* non-crystalline HfO₂ (OH coverage 6.7 nm⁻²) carrying the Ru(chd)(CO)₂* fragment of Ru(chd)(CO)₃ → Ru(chd)(CO)₂* + CO, reaction Ru(chd)(CO)2* + H2 → RuH(CO)2(chd·H)* (and then RuC8H10O2 leaves to the gas), 1.19 nm² surface unit cell: rev-vdW-DF2//r²SCAN+rVV10 (remark: not checked against measurements; a higher saddle may lie on the way; a lower path may exist; one patch of a glass that a learned potential made) activation energy from the adsorbed state 0.73 eV, transition-state energy relative to the separated reactants 0.64 eV